Computed values

| compound | case | functional | remark | average position of the lowest Y d state in the conduction band above E_VBM [eV] | minimum energy of the lowest Y d level in the CB, measured from the valence band maximum [eV] | top of the lowest yttrium d level in the conduction band relative to the valence band maximum [eV] | electron filling of the lowest Y d-derived level in the conduction band [%] | share on Y of the lowest Y d level in the conduction band [%] |
|---|---|---|---|---|---|---|---|---|
| Y-substituted InP (F-43m, In-site dopant fraction 6.25%, dopant concentration 1.2×10²¹ cm⁻³) | neutral dopant repeated periodically, cell clamped at the dopant-free r2SCAN+rVV10 lattice, SO coupling ignored | HSE06 on r2SCAN geometries | not checked against measurements | 3.21 | 3.21 | 3.21 | 0.0 | 52 |